1. Ag3Cu4 (space group I4/mmm): HSE12s theoretical bandgap energy 0.00 eV